Calculated properties

OH-terminated m-HfO2(-111) (terminal OH: 2.3 nm⁻², bridging OH: 2.3 nm⁻²), surface Hf atom (bonded to 6 O, and to N of the adsorbate; 1.5 Å below the adsorbate-free surface's top heavy atom) beside intact adsorbed SiH(NMe2)3, at a coverage of 0.76/nm²
functional: HSE06 ΔSCF on r2SCAN+rVV10 geometries
remark: its lab check passed, but had no case like this; its calibration, in a metal, may not carry over; less sure for a transition metal in a compound
Hf 4f7/2 binding energy (referenced to the vacuum level of the adsorbate-free surface, calibrated to one measured line): 21.53 eV